Relaxed structures from a DFT study of the ligand transfer F* + AlH(CH3)2 → H* + AlF(CH3)2, which hands H to a top Al atom (originally bonded to 5 F) on α-AlF3(01-12) at its fivefold site

They can include metastable forms and reference structures, such as a clean host or a free molecule. Learned potentials proposed many of the starting structures, and made any amorphous part.

A slab (Al49C2F144H7), relaxed in r2SCAN+rVV10 with the first 56 atoms held:
202
Lattice="13.872 0 0 0.5614 13.8607 0 0 0 27.5" pbc="T T F"
F 6.68 0.451 6
F 13.616 0.451 6.001
F 3.353 3.916 6
F 10.285 3.914 6.001
F 6.958 7.379 6.001
F 13.898 7.383 6
F 3.633 10.847 6
F 10.57 10.849 6
F 1.965 0.369 7.363
F 8.901 0.369 7.363
F 3.991 1.794 7.396
F 10.927 1.794 7.397
F 5.574 3.834 7.363
F 12.509 3.834 7.362
F 0.663 5.26 7.395
F 7.6 5.259 7.396
F 2.246 7.3 7.363
F 9.181 7.299 7.362
F 4.272 8.725 7.396
F 11.207 8.725 7.395
F 5.854 10.765 7.363
F 12.791 10.765 7.363
F 0.944 12.19 7.396
F 7.88 12.19 7.396
Al 0.153 0.141 7.579
Al 7.089 0.141 7.579
Al 3.762 3.606 7.579
Al 10.697 3.606 7.58
Al 0.434 7.072 7.579
Al 7.37 7.071 7.579
Al 4.042 10.536 7.579
Al 10.978 10.537 7.579
Al 3.605 0.18 7.966
Al 10.541 0.18 7.967
Al 0.277 3.646 7.966
Al 7.214 3.645 7.967
Al 3.886 7.111 7.966
Al 10.822 7.111 7.965
Al 0.559 10.576 7.966
Al 7.494 10.576 7.966
F 6.93 1.913 8.076
F 13.866 1.913 8.076
F 2.002 3.298 8.083
F 8.938 3.297 8.086
F 3.603 5.378 8.076
F 10.539 5.378 8.075
F 5.611 6.763 8.085
F 12.546 6.763 8.082
F 7.211 8.843 8.075
F 14.147 8.843 8.077
F 2.283 10.227 8.084
F 9.219 10.228 8.083
F 3.883 12.308 8.076
F 10.819 12.308 8.077
F 5.891 13.693 8.084
F 12.827 13.693 8.084
F 4.144 3.339 9.42
F 0.814 6.806 9.422
F 7.746 6.809 9.425
F 4.421 10.272 9.424
F 11.354 10.262 9.42
F 1.097 13.728 9.42
F 8.028 13.732 9.421
F 11.057 3.357 9.461
F 3.293 0.603 9.616
F 10.215 0.609 9.606
F 6.919 4.073 9.618
F 13.843 4.071 9.613
F 3.575 7.537 9.615
F 10.513 7.519 9.62
F 7.181 11.001 9.615
F 14.116 11.001 9.615
F 11.487 12.401 10.848
F 5.458 0.599 10.883
F 12.393 0.585 10.866
F 0.681 2.008 10.868
F 7.606 2.014 10.878
F 2.137 4.067 10.862
F 9.074 4.061 10.944
F 4.279 5.486 10.883
F 11.214 5.474 10.94
F 5.737 7.535 10.882
F 12.674 7.527 10.876
F 0.947 8.949 10.881
F 7.881 8.95 10.884
F 2.409 10.996 10.878
F 9.344 10.995 10.883
F 4.557 12.414 10.884
Al 0.276 0.277 11.133
Al 7.21 0.278 11.135
Al 3.883 3.745 11.136
Al 0.552 7.205 11.14
Al 7.489 7.208 11.144
Al 4.16 10.674 11.14
Al 11.096 10.667 11.135
Al 10.827 3.734 11.225
Al 10.677 0.268 11.316
Al 0.426 3.741 11.346
Al 0.696 10.676 11.349
Al 3.743 0.283 11.351
Al 7.354 3.747 11.355
Al 4.024 7.213 11.352
Al 10.961 7.206 11.361
Al 7.63 10.676 11.351
F 3.493 2.045 11.613
F 10.435 2.01 11.624
F 5.596 3.419 11.598
F 12.56 3.392 11.608
F 7.095 5.513 11.616
F 14.046 5.505 11.614
F 2.271 6.891 11.612
F 9.203 6.894 11.618
F 3.773 8.978 11.615
F 10.708 8.977 11.609
F 5.877 10.355 11.615
F 12.813 10.356 11.613
F 7.38 12.44 11.615
F 14.32 12.44 11.613
F 2.552 13.814 11.615
F 9.487 13.805 11.606
F 6.922 0.744 12.877
F 13.828 0.742 12.871
F 3.582 4.207 12.875
F 7.181 7.679 12.881
F 14.121 7.684 12.872
F 3.852 11.14 12.878
F 10.793 11.147 12.879
F 0.868 3.454 13.047
F 10.573 4.134 12.972
F 11.62 13.768 13.03
F 4.137 0.012 13.07
F 7.696 3.463 13.072
F 4.411 6.947 13.073
F 11.359 6.979 13.075
F 1.087 10.416 13.071
F 8.018 10.404 13.073
F 11.2 2.045 14.269
F 12.721 4.1 14.308
F 2.124 0.649 14.405
F 4.266 2.144 14.417
F 5.72 4.1 14.441
F 0.968 5.623 14.37
F 7.867 5.615 14.418
F 2.402 7.588 14.429
F 9.333 7.587 14.43
F 4.544 9.082 14.417
F 11.491 9.086 14.432
F 6.003 11.035 14.432
F 12.942 11.057 14.409
F 8.15 12.54 14.392
F 1.226 12.553 14.419
Al 0.387 0.431 14.516
Al 7.295 0.41 14.527
F 9.062 0.602 14.503
Al 3.979 3.885 14.528
Al 0.66 7.352 14.519
Al 7.596 7.35 14.529
Al 4.259 10.815 14.527
Al 11.205 10.812 14.525
Al 10.994 3.817 14.721
Al 10.847 0.375 14.79
Al 3.879 0.403 14.911
Al 0.552 3.884 14.874
Al 7.497 3.862 14.905
Al 4.164 7.333 14.917
Al 11.104 7.314 14.917
Al 0.835 10.8 14.91
Al 7.769 10.795 14.91
F 9.253 3.507 15.042
F 5.675 0.077 15.097
F 12.618 0.083 15.083
F 7.17 2.044 15.139
F 0.244 2.069 15.124
F 2.355 3.561 15.102
F 3.851 5.536 15.126
F 10.783 5.553 15.092
F 5.965 7.035 15.1
F 12.916 7.022 15.1
F 0.523 9.005 15.121
F 7.464 9.002 15.139
F 2.632 10.495 15.105
F 9.577 10.514 15.098
F 4.127 12.463 15.124
F 11.089 12.478 15.167
H 11.397 3.411 16.3
F 3.587 0.81 16.495
F 10.622 0.896 16.46
F 0.267 4.335 16.452
F 7.209 4.264 16.496
F 3.88 7.75 16.501
F 10.832 7.751 16.5
F 0.525 11.228 16.488
F 7.504 11.242 16.49
H 13.334 0.828 17.643
Al 11.2 2.266 17.577
H 8.798 3.089 17.998
H 13.696 2.497 18.089
C 12.955 1.701 18.184
C 9.659 2.808 18.609
H 12.92 1.411 19.238
H 9.894 3.673 19.236
H 9.339 2.01 19.286

A slab (Al49C2F144H7), relaxed in r2SCAN+rVV10 with the first 56 atoms held:
202
Lattice="13.872 0 0 0.5614 13.8607 0 0 0 27.5" pbc="T T F"
F 6.68 0.451 6
F 13.616 0.451 6.001
F 3.353 3.916 6
F 10.285 3.914 6.001
F 6.958 7.379 6.001
F 13.898 7.383 6
F 3.633 10.847 6
F 10.57 10.849 6
F 1.965 0.369 7.363
F 8.901 0.369 7.363
F 3.991 1.794 7.396
F 10.927 1.794 7.397
F 5.574 3.834 7.363
F 12.509 3.834 7.362
F 0.663 5.26 7.395
F 7.6 5.259 7.396
F 2.246 7.3 7.363
F 9.181 7.299 7.362
F 4.272 8.725 7.396
F 11.207 8.725 7.395
F 5.854 10.765 7.363
F 12.791 10.765 7.363
F 0.944 12.19 7.396
F 7.88 12.19 7.396
Al 0.153 0.141 7.579
Al 7.089 0.141 7.579
Al 3.762 3.606 7.579
Al 10.697 3.606 7.58
Al 0.434 7.072 7.579
Al 7.37 7.071 7.579
Al 4.042 10.536 7.579
Al 10.978 10.537 7.579
Al 3.605 0.18 7.966
Al 10.541 0.18 7.967
Al 0.277 3.646 7.966
Al 7.214 3.645 7.967
Al 3.886 7.111 7.966
Al 10.822 7.111 7.965
Al 0.559 10.576 7.966
Al 7.494 10.576 7.966
F 6.93 1.913 8.076
F 13.866 1.913 8.076
F 2.002 3.298 8.083
F 8.938 3.297 8.086
F 3.603 5.378 8.076
F 10.539 5.378 8.075
F 5.611 6.763 8.085
F 12.546 6.763 8.082
F 7.211 8.843 8.075
F 14.147 8.843 8.077
F 2.283 10.227 8.084
F 9.219 10.228 8.083
F 3.883 12.308 8.076
F 10.819 12.308 8.077
F 5.891 13.693 8.084
F 12.827 13.693 8.084
F 4.148 3.339 9.42
F 0.815 6.802 9.422
F 7.746 6.808 9.425
F 4.419 10.271 9.425
F 11.356 10.264 9.418
F 1.098 13.727 9.417
F 8.024 13.736 9.424
F 11.059 3.361 9.463
F 3.291 0.605 9.615
F 10.226 0.601 9.614
F 6.919 4.068 9.621
F 13.832 4.084 9.605
F 3.571 7.536 9.615
F 10.511 7.517 9.618
F 7.178 10.998 9.615
F 14.118 10.998 9.616
F 2.139 4.07 10.845
F 5.453 0.6 10.882
F 12.397 0.589 10.865
F 0.683 2.012 10.857
F 7.603 2.017 10.889
F 9.074 4.066 10.948
F 4.277 5.485 10.887
F 11.216 5.474 10.941
F 5.734 7.533 10.876
F 12.677 7.523 10.872
F 0.946 8.943 10.887
F 7.88 8.949 10.886
F 2.408 10.992 10.88
F 9.342 10.994 10.875
F 4.553 12.415 10.886
F 11.492 12.403 10.862
Al 0.272 0.275 11.128
Al 7.209 0.278 11.141
Al 3.885 3.744 11.135
Al 0.552 7.203 11.136
Al 7.488 7.208 11.143
Al 4.16 10.675 11.141
Al 11.094 10.67 11.134
Al 10.827 3.733 11.229
Al 10.681 0.269 11.346
Al 0.426 3.743 11.314
Al 4.025 7.215 11.349
Al 3.741 0.284 11.352
Al 7.356 3.747 11.364
Al 10.959 7.207 11.356
Al 0.693 10.674 11.35
Al 7.63 10.678 11.352
F 3.489 2.049 11.613
F 10.436 2.018 11.625
F 5.594 3.425 11.609
F 12.569 3.396 11.61
F 7.093 5.513 11.615
F 14.053 5.501 11.618
F 2.271 6.888 11.612
F 9.202 6.894 11.618
F 3.772 8.976 11.617
F 10.707 8.975 11.599
F 5.875 10.354 11.614
F 12.813 10.351 11.61
F 7.377 12.44 11.613
F 14.321 12.438 11.614
F 2.549 13.818 11.612
F 9.485 13.806 11.607
F 6.892 0.738 12.877
F 13.838 0.754 12.863
F 3.56 4.207 12.88
F 7.166 7.676 12.878
F 14.115 7.653 12.88
F 3.852 11.141 12.879
F 10.786 11.135 12.87
F 0.902 3.477 13.022
F 10.581 4.138 12.976
F 4.116 0.018 13.077
F 7.704 3.471 13.083
F 4.411 6.944 13.071
F 11.367 6.985 13.067
F 1.083 10.392 13.068
F 8.016 10.411 13.073
F 11.645 13.808 13.05
F 11.235 2.082 14.314
F 12.748 4.15 14.275
F 2.104 0.635 14.445
F 9.052 0.629 14.38
F 4.224 2.153 14.421
F 5.714 4.092 14.442
F 7.861 5.62 14.425
F 2.392 7.577 14.399
F 9.322 7.594 14.402
F 4.54 9.081 14.421
F 11.488 9.088 14.413
F 6.001 11.036 14.424
F 12.943 11.038 14.412
F 1.221 12.537 14.37
F 8.145 12.543 14.428
Al 0.364 0.406 14.508
Al 7.312 0.421 14.525
Al 3.979 3.89 14.528
F 0.957 5.619 14.518
Al 0.652 7.374 14.531
Al 7.585 7.351 14.525
Al 4.261 10.819 14.528
Al 11.196 10.82 14.52
Al 10.996 3.827 14.729
Al 0.559 3.853 14.784
Al 3.878 0.399 14.922
Al 10.82 0.407 14.876
Al 7.507 3.86 14.924
Al 4.159 7.337 14.908
Al 11.085 7.337 14.896
Al 0.832 10.809 14.904
Al 7.769 10.796 14.919
F 5.674 0.1 15.091
F 12.631 0.084 15.11
F 0.239 2.086 15.07
F 7.178 2.053 15.146
F 9.267 3.538 15.076
F 2.328 3.588 15.134
F 3.84 5.535 15.126
F 10.789 5.577 15.07
F 5.951 7.034 15.103
F 12.908 7.038 15.116
F 0.531 9.01 15.143
F 7.452 8.998 15.133
F 2.632 10.496 15.096
F 9.569 10.493 15.095
F 4.131 12.463 15.138
F 11.073 12.462 15.125
H 11.484 3.526 16.306
F 3.588 0.824 16.504
F 10.505 0.814 16.46
F 14.017 4.184 16.466
F 7.184 4.284 16.501
F 3.835 7.737 16.489
F 10.805 7.773 16.48
F 7.475 11.207 16.502
F 0.553 11.252 16.481
Al 12.618 3.703 17.596
H 13.882 1.462 17.703
H 11.831 6.135 17.953
H 12.214 1.264 18.229
C 13.071 1.939 18.262
C 12.167 5.305 18.578
H 13.029 5.656 19.155
H 13.407 1.992 19.302
H 11.369 5.111 19.301

A slab (Al49C2F144H7), relaxed in r2SCAN+rVV10 with the first 56 atoms held:
202
Lattice="13.872 0 0 0.5614 13.8607 0 0 0 27.5" pbc="T T F"
F 6.68 0.451 6
F 13.616 0.451 6.001
F 3.353 3.916 6
F 10.285 3.914 6.001
F 6.958 7.379 6.001
F 13.898 7.383 6
F 3.633 10.847 6
F 10.57 10.849 6
F 1.965 0.369 7.363
F 8.901 0.369 7.363
F 3.991 1.794 7.396
F 10.927 1.794 7.397
F 5.574 3.834 7.363
F 12.509 3.834 7.362
F 0.663 5.26 7.395
F 7.6 5.259 7.396
F 2.246 7.3 7.363
F 9.181 7.299 7.362
F 4.272 8.725 7.396
F 11.207 8.725 7.395
F 5.854 10.765 7.363
F 12.791 10.765 7.363
F 0.944 12.19 7.396
F 7.88 12.19 7.396
Al 0.153 0.141 7.579
Al 7.089 0.141 7.579
Al 3.762 3.606 7.579
Al 10.697 3.606 7.58
Al 0.434 7.072 7.579
Al 7.37 7.071 7.579
Al 4.042 10.536 7.579
Al 10.978 10.537 7.579
Al 3.605 0.18 7.966
Al 10.541 0.18 7.967
Al 0.277 3.646 7.966
Al 7.214 3.645 7.967
Al 3.886 7.111 7.966
Al 10.822 7.111 7.965
Al 0.559 10.576 7.966
Al 7.494 10.576 7.966
F 6.93 1.913 8.076
F 13.866 1.913 8.076
F 2.002 3.298 8.083
F 8.938 3.297 8.086
F 3.603 5.378 8.076
F 10.539 5.378 8.075
F 5.611 6.763 8.085
F 12.546 6.763 8.082
F 7.211 8.843 8.075
F 14.147 8.843 8.077
F 2.283 10.227 8.084
F 9.219 10.228 8.083
F 3.883 12.308 8.076
F 10.819 12.308 8.077
F 5.891 13.693 8.084
F 12.827 13.693 8.084
F 4.138 3.34 9.423
F 0.812 6.806 9.423
F 7.746 6.807 9.423
F 4.421 10.271 9.423
F 11.355 10.263 9.42
F 1.098 13.73 9.42
F 8.029 13.732 9.423
F 11.059 3.355 9.457
F 3.297 0.604 9.617
F 10.218 0.608 9.608
F 6.916 4.074 9.615
F 13.85 4.068 9.616
F 3.57 7.536 9.614
F 10.51 7.522 9.618
F 7.18 11.003 9.614
F 14.116 11 9.615
F 5.463 0.599 10.887
F 12.396 0.585 10.868
F 0.682 2.009 10.877
F 7.61 2.013 10.875
F 2.138 4.064 10.89
F 9.073 4.062 10.935
F 4.276 5.484 10.881
F 11.21 5.475 10.93
F 5.733 7.532 10.874
F 12.672 7.528 10.874
F 0.945 8.947 10.883
F 7.88 8.951 10.876
F 2.409 10.994 10.876
F 9.344 10.996 10.88
F 4.558 12.412 10.881
F 11.49 12.403 10.852
Al 0.279 0.276 11.133
Al 7.214 0.278 11.138
Al 3.886 3.743 11.143
Al 0.549 7.204 11.141
Al 7.485 7.21 11.14
Al 4.161 10.673 11.139
Al 11.096 10.668 11.135
Al 10.826 3.735 11.218
Al 10.68 0.269 11.321
Al 7.355 3.748 11.348
Al 0.696 10.674 11.349
Al 7.63 10.676 11.349
Al 3.748 0.281 11.352
Al 0.422 3.741 11.355
Al 4.021 7.212 11.35
Al 10.958 7.206 11.358
F 3.497 2.042 11.618
F 10.435 2.012 11.625
F 5.602 3.415 11.595
F 12.555 3.395 11.607
F 7.095 5.513 11.612
F 14.041 5.505 11.615
F 2.269 6.889 11.611
F 9.199 6.896 11.615
F 3.772 8.977 11.614
F 10.707 8.978 11.608
F 5.877 10.355 11.614
F 12.813 10.355 11.613
F 7.383 12.441 11.616
F 14.322 12.438 11.614
F 2.555 13.813 11.615
F 9.491 13.805 11.609
F 6.933 0.748 12.883
F 13.829 0.737 12.87
F 3.619 4.207 12.886
F 7.167 7.689 12.871
F 14.116 7.675 12.877
F 3.851 11.141 12.877
F 10.792 11.15 12.876
F 10.571 4.141 12.961
F 11.626 13.78 13.039
F 4.15 0.002 13.068
F 0.828 3.462 13.066
F 7.697 3.459 13.064
F 4.408 6.945 13.071
F 11.356 6.971 13.069
F 1.09 10.407 13.07
F 8.018 10.399 13.069
F 11.149 2.051 14.317
F 2.132 0.637 14.386
F 4.276 2.138 14.403
F 12.673 4.07 14.397
F 0.931 5.61 14.406
F 7.867 5.626 14.384
F 2.39 7.565 14.429
F 9.323 7.606 14.398
F 4.535 9.078 14.409
F 11.491 9.082 14.411
F 6.002 11.027 14.429
F 12.945 11.046 14.399
F 1.23 12.543 14.414
F 8.139 12.534 14.383
Al 0.397 0.418 14.51
Al 7.305 0.407 14.534
F 9.072 0.572 14.528
Al 3.999 3.878 14.543
F 5.75 4.079 14.538
Al 0.644 7.343 14.527
Al 7.589 7.357 14.516
Al 4.258 10.813 14.526
Al 11.207 10.805 14.519
Al 10.911 3.83 14.723
Al 10.856 0.36 14.811
Al 3.885 0.402 14.905
H 9.248 3.539 14.93
Al 0.536 3.867 14.905
Al 7.576 3.863 14.894
Al 4.158 7.33 14.913
Al 11.084 7.322 14.906
Al 0.834 10.792 14.908
Al 7.769 10.792 14.907
F 5.684 0.093 15.109
F 12.628 0.081 15.084
F 0.258 2.047 15.131
F 2.361 3.558 15.084
F 3.859 5.533 15.128
F 10.735 5.568 15.085
F 5.962 7.034 15.096
F 12.893 7.025 15.106
F 0.522 8.998 15.126
F 7.458 9.003 15.14
F 2.632 10.494 15.107
F 9.577 10.509 15.091
F 4.136 12.461 15.126
F 7.229 2.044 15.151
F 11.102 12.46 15.17
F 11.188 3.408 16.437
F 3.576 0.819 16.484
F 10.647 0.821 16.499
F 0.299 4.274 16.499
F 7.412 4.268 16.502
F 3.877 7.755 16.495
F 10.795 7.781 16.481
F 0.52 11.224 16.484
F 7.505 11.244 16.486
H 13.541 1.558 17.629
Al 11.038 2.15 17.735
H 8.575 2.78 18.044
C 12.806 1.762 18.411
C 9.384 2.426 18.689
H 13.2 2.615 18.972
H 12.805 0.905 19.09
H 9.047 1.501 19.166
H 9.488 3.165 19.488

A slab (Al49C2F144H7), relaxed in r2SCAN+rVV10 with the first 56 atoms held:
202
Lattice="13.872 0 0 0.5614 13.8607 0 0 0 27.5" pbc="T T F"
F 6.68 0.451 6
F 13.616 0.451 6.001
F 3.353 3.916 6
F 10.285 3.914 6.001
F 6.958 7.379 6.001
F 13.898 7.383 6
F 3.633 10.847 6
F 10.57 10.849 6
F 1.965 0.369 7.363
F 8.901 0.369 7.363
F 3.991 1.794 7.396
F 10.927 1.794 7.397
F 5.574 3.834 7.363
F 12.509 3.834 7.362
F 0.663 5.26 7.395
F 7.6 5.259 7.396
F 2.246 7.3 7.363
F 9.181 7.299 7.362
F 4.272 8.725 7.396
F 11.207 8.725 7.395
F 5.854 10.765 7.363
F 12.791 10.765 7.363
F 0.944 12.19 7.396
F 7.88 12.19 7.396
Al 0.153 0.141 7.579
Al 7.089 0.141 7.579
Al 3.762 3.606 7.579
Al 10.697 3.606 7.58
Al 0.434 7.072 7.579
Al 7.37 7.071 7.579
Al 4.042 10.536 7.579
Al 10.978 10.537 7.579
Al 3.605 0.18 7.966
Al 10.541 0.18 7.967
Al 0.277 3.646 7.966
Al 7.214 3.645 7.967
Al 3.886 7.111 7.966
Al 10.822 7.111 7.965
Al 0.559 10.576 7.966
Al 7.494 10.576 7.966
F 6.93 1.913 8.076
F 13.866 1.913 8.076
F 2.002 3.298 8.083
F 8.938 3.297 8.086
F 3.603 5.378 8.076
F 10.539 5.378 8.075
F 5.611 6.763 8.085
F 12.546 6.763 8.082
F 7.211 8.843 8.075
F 14.147 8.843 8.077
F 2.283 10.227 8.084
F 9.219 10.228 8.083
F 3.883 12.308 8.076
F 10.819 12.308 8.077
F 5.891 13.693 8.084
F 12.827 13.693 8.084
F 4.145 3.34 9.423
F 0.815 6.802 9.422
F 7.747 6.807 9.424
F 4.418 10.271 9.425
F 11.356 10.264 9.418
F 1.098 13.729 9.419
F 8.024 13.736 9.424
F 11.061 3.359 9.458
F 3.292 0.606 9.616
F 10.227 0.6 9.613
F 6.915 4.069 9.62
F 13.839 4.083 9.607
F 3.57 7.535 9.615
F 10.509 7.519 9.617
F 7.178 10.999 9.615
F 14.118 10.998 9.616
F 5.454 0.599 10.882
F 12.399 0.59 10.866
F 0.684 2.013 10.863
F 7.605 2.016 10.888
F 2.141 4.07 10.867
F 9.073 4.065 10.936
F 4.277 5.484 10.888
F 11.215 5.475 10.932
F 5.733 7.532 10.874
F 12.676 7.523 10.871
F 0.946 8.943 10.888
F 7.879 8.949 10.884
F 2.408 10.992 10.88
F 9.341 10.994 10.875
F 4.554 12.414 10.885
F 11.492 12.402 10.861
Al 0.273 0.275 11.132
Al 7.21 0.278 11.142
Al 3.889 3.743 11.141
Al 0.551 7.203 11.136
Al 7.487 7.208 11.141
Al 4.16 10.675 11.141
Al 11.094 10.67 11.133
Al 10.825 3.733 11.219
Al 10.682 0.269 11.345
Al 0.424 3.743 11.32
Al 4.024 7.214 11.349
Al 3.743 0.283 11.352
Al 7.358 3.747 11.359
Al 10.958 7.207 11.354
Al 0.693 10.674 11.351
Al 7.63 10.677 11.352
F 3.492 2.047 11.616
F 10.435 2.019 11.621
F 5.599 3.422 11.611
F 12.565 3.398 11.609
F 7.094 5.512 11.614
F 14.05 5.502 11.618
F 2.27 6.888 11.612
F 9.201 6.893 11.617
F 3.772 8.976 11.617
F 10.707 8.975 11.598
F 5.874 10.354 11.614
F 12.813 10.351 11.61
F 7.377 12.439 11.615
F 14.322 12.438 11.616
F 2.55 13.818 11.613
F 9.486 13.806 11.607
F 6.892 0.741 12.878
F 13.841 0.753 12.868
F 3.594 4.207 12.893
F 7.163 7.679 12.875
F 14.112 7.653 12.88
F 3.849 11.143 12.879
F 10.785 11.132 12.869
F 0.881 3.476 13.033
F 10.566 4.143 12.959
F 11.652 13.808 13.047
F 4.12 0.012 13.077
F 7.708 3.469 13.081
F 4.411 6.944 13.07
F 11.364 6.985 13.064
F 1.084 10.392 13.069
F 8.014 10.408 13.073
F 11.187 2.086 14.323
F 12.713 4.125 14.312
F 2.104 0.631 14.444
F 9.057 0.601 14.357
F 4.225 2.148 14.409
F 7.867 5.623 14.406
F 2.386 7.565 14.4
F 9.318 7.609 14.399
F 4.533 9.08 14.416
F 11.485 9.083 14.421
F 5.998 11.032 14.425
F 12.943 11.03 14.409
F 1.215 12.536 14.381
F 8.134 12.537 14.427
Al 0.364 0.406 14.516
Al 7.318 0.417 14.523
Al 3.996 3.885 14.546
F 0.938 5.611 14.518
Al 0.643 7.366 14.531
Al 7.584 7.353 14.522
Al 4.258 10.819 14.528
Al 11.195 10.814 14.52
F 5.742 4.068 14.551
Al 10.927 3.828 14.718
Al 0.542 3.849 14.796
Al 3.879 0.4 14.92
Al 10.813 0.398 14.875
Al 7.59 3.854 14.921
Al 4.156 7.337 14.905
Al 11.076 7.333 14.897
Al 0.829 10.803 14.906
Al 7.765 10.792 14.92
H 9.281 3.553 14.995
F 5.679 0.119 15.096
F 12.623 0.09 15.106
F 0.24 2.079 15.091
F 2.329 3.591 15.128
F 3.844 5.536 15.127
F 10.747 5.579 15.052
F 5.951 7.03 15.102
F 12.898 7.03 15.113
F 0.529 9.003 15.143
F 7.444 8.997 15.135
F 2.63 10.497 15.098
F 9.565 10.491 15.094
F 4.136 12.463 15.141
F 11.076 12.452 15.123
F 7.243 2.048 15.158
F 11.438 3.554 16.41
F 3.59 0.832 16.501
F 10.483 0.793 16.458
F 14.025 4.185 16.482
F 7.403 4.265 16.522
F 3.83 7.745 16.484
F 10.805 7.751 16.486
F 0.548 11.237 16.485
F 7.472 11.207 16.502
H 12.704 1.118 17.646
Al 12.711 3.67 17.698
H 0.436 1.714 18.112
H 12.055 6.106 18.122
C 13.231 1.879 18.227
C 12.338 5.249 18.74
H 12.998 1.677 19.275
H 13.198 5.551 19.345
H 11.511 5.083 19.437
